Calculated properties

ScAl5N6 (P3m1), +1.5% biaxial strain in the (0001) plane by PET-OMAD-S (machine-learned potential) -> average lattice thermal conductivity at 300 K 93.74 W m-1 K-1, lattice thermal conductivity κ_⊥ (normal to c) at 300 K 116.6 W m-1 K-1, c-axis lattice thermal conductivity at 300 K 48.10 W m-1 K-1, isotropic average of the lattice thermal conductivity tensor at 300 K in the absence of isotopic disorder 93.82 W m-1 K-1
SrPdSb (P-6m2), +1% uniaxial strain along [1-100] by DFT-r2SCAN -> lattice parameter along the a axis 4.593 Å, lattice parameter c 4.496 Å, density 6.434 g/cm³, average nearest-neighbor distance 2.910 Å, d_min(Sb–first shell) 2.639 Å, longest Sb–X distance (X = first-shell neighbor) 2.647 Å
Sn3GeO8 (P-4m2) by r²SCAN+D3(BJ)-ATM (remark: without LO-TO splitting) -> highest optical phonon frequency at Γ 798 cm^-1
Sc2CrS4 (C2/m) by DFT-HSE06 (remark: doubtful) -> computed electronic band gap 1.42 eV